Simulation summary

When the etch step (*O)2(*S)SiF + HF(g) + NH3(g) → (*O)(*S)SiF2 + *OH + NH3(g) (HF breaking the Si-O back bond, with NH3 as the proton's relay; S in place of one of the site's O neighbours) on OH-terminated α-cristobalite SiO2(101) (4.9 single silanols/nm²) (1.63 nm² cell) is calculated with ωB97M-V//r2SCAN+rVV10 with a CCSD(T) cluster correction (remark: r2SCAN+rVV10 missed its lab check on barriers; a higher saddle may lie on the way; the saddle covers only a later part of the step), the activation barrier (from the adsorbed state) is 1.11 eV and the transition-state energy (relative to the separated reactants) is -0.31 eV.

When the reaction O-H* + O-SiH2(NEt2)* → (O)2SiH2* + HNEt2 (later ligand exchange; following O-H* + SiH2(NEt2)2 → O-SiH2(NEt2)* + HNEt2; the grafted Si is bonded to one O of the surface) on (001) surface of monoclinic HfO2, hydroxylated with 7.6 bridging OH per nm² (1.06 nm² cell) is calculated with rev-vdW-DF2//r2SCAN+rVV10 (remark: r2SCAN+rVV10 missed its lab check on barriers), the activation barrier is 0.76 eV and the reverse barrier (from the adsorbed products) is 1.36 eV.